Calculated properties

At the HSE06 level, K2Li4PSb (Pmm2) shows a softest optical mode frequency at q = 0 (negative if unstable) of 60.44 cm-1.

According to PBEsol, trigonal Al2B6N5P3 (P3m1, trigonal) ((0001) in-plane biaxial strain of -3%) has a softest optical mode frequency at q = 0 (negative if unstable) of 69.33 cm-1.

At the PBEsol level, NaNbO3 (P4mm) (remark: doubtful: two programs disagree under PBEsol) shows a softest optical mode frequency at q = 0 (negative if unstable) of -49.75 cm-1.

According to vdW-DF3-opt2, SrLa2 (I4/mmm) has a softest optical mode frequency at q = 0 (negative if unstable) of 63.94 cm-1.

According to PBEsol, rhombohedral Sc2PbHfO6 (R3, rhombohedral) (lattice fixed to that of Sc2PbTiO6) has a softest optical mode frequency at q = 0 (negative if unstable) of 89.75 cm-1, an average ε∞ of 5.505, a zero-frequency electronic refractive index (directional average) of 2.346 and a Δn (ne − no) of -0.053.

According to PBEsol, rhombohedral TlO3Cl (R3m, rhombohedral) has a softest optical mode frequency at q = 0 (negative if unstable) of 56.89 cm-1, an average ε∞ of 3.463, a zero-frequency electronic refractive index (directional average) of 1.861 and a Δn (ne − no) of -0.159.

According to PET-OMat-S (machine-learned potential), trigonal In5AlN3P3 (P3m1, trigonal) (+5.4% [0001]/[1-100] shear strain) has a softest optical mode frequency at q = 0 (negative if unstable) of 22.82 cm-1.

According to PBEsol, tetragonal ordered Cd0.4Zn0.6Se (I-4m2, tetragonal) has a softest optical mode frequency at q = 0 (negative if unstable) of 37.58 cm-1, a lattice thermal conductivity at 300 K, averaged over x, y and z of 6.188 W/m·K, a κL perpendicular to c at 300 K of 6.848 W/m·K and an average lattice thermal conductivity of the isotopically pure crystal at 300 K of 6.322 W/m·K.

According to r2SCAN, monoclinic Sc2YGaN4 (C2/m, monoclinic) has a softest optical mode frequency at q = 0 (negative if unstable) of -104.8 cm-1, an average ε∞ of 8.721 and a zero-frequency electronic refractive index (directional average) of 2.953.

According to PBEsol, orthorhombic In2SbAsS6 (Pmn2_1, orthorhombic) has a softest optical mode frequency at q = 0 (negative if unstable) of 14.22 cm-1.

According to PBEsol, rhombohedral ordered Sn0.375Si0.625 (R3m, rhombohedral) (8 GPa) has a softest optical mode frequency at q = 0 (negative if unstable) of 35.14 cm-1.

According to r2SCAN, monoclinic Sc2Te3 (P2_1/m, monoclinic) has a softest optical mode frequency at q = 0 (negative if unstable) of 54.42 cm-1.

At the HSE06 level, MgY3N (Pmmm) shows a softest optical mode frequency at q = 0 (negative if unstable) of 94.35 cm-1.

According to r2SCAN, IrSb3 (Im-3) (-2.4% biaxial strain in the (111) plane) has a softest optical mode frequency at q = 0 (negative if unstable) of 84.69 cm-1, a lattice thermal conductivity at 300 K, averaged over x, y and z of 19.65 W/m·K, a κL perpendicular to c at 300 K of 19.90 W/m·K, a lattice thermal conductivity κL along c at 300 K of 19.15 W/m·K and an average lattice thermal conductivity of the isotopically pure crystal at 300 K of 19.85 W/m·K. When unstrained IrSb3 (skutterudite, Im-3) is measured, the thermal conductivity is 16 W/(m K) (298 K, lattice part), the thermal conductivity is 16 W/(m K) (approximate value) and the thermal conductivity is 16 W/(m K) (approximate).

According to PBEsol, Fe3PbSi2 (P-6m2) has a softest optical mode frequency at q = 0 (negative if unstable) of 113.7 cm-1.

At the PET-MAD-S 1.6 (machine-learned potential) level, orthorhombic In3BP2As2 (Amm2, orthorhombic) shows a softest optical mode frequency at q = 0 (negative if unstable) of 43.24 cm-1.

According to r2SCAN, tetragonal Cr2Tl (I4/mmm, tetragonal) has a softest optical mode frequency at q = 0 (negative if unstable) of 125.0 cm-1.

At the PET-OMAD-S (machine-learned potential) level, cubic Ba3SnN (Pm-3m, cubic) shows a softest optical mode frequency at q = 0 (negative if unstable) of -96.29 cm-1.

At the PBEsol level, monoclinic AgBiO3 (C2/m, monoclinic) shows a softest optical mode frequency at q = 0 (negative if unstable) of 65.31 cm-1.

At the vdW-DF-cx level, rhombohedral F (R-3m, rhombohedral) (2 GPa) shows a softest optical mode frequency at q = 0 (negative if unstable) of 88.35 cm-1.

According to SevenNet-0+D3(BJ) (machine-learned potential), HgZn3Se2Te2 (P3m1) (+3% uniaxial strain along [11-20]) has a softest optical mode frequency at q = 0 (negative if unstable) of 22.52 cm-1.

At the rVV10 level, monoclinic Hf2SnSSe5 (Cm, monoclinic) (under uniaxial strain of +3% in the [010] direction, other dimensions fixed) shows a softest optical mode frequency at q = 0 (negative if unstable) of 37.63 cm-1.

At the r2SCAN level, hexagonal MoN (P6_3/mmc, hexagonal) shows a softest optical mode frequency at q = 0 (negative if unstable) of 113.1 cm-1.

At the PBEsol level, trigonal Y3As2Bi (P-3m1, trigonal) ((0001) in-plane biaxial strain of -0.8%) shows a softest optical mode frequency at q = 0 (negative if unstable) of 83.61 cm-1.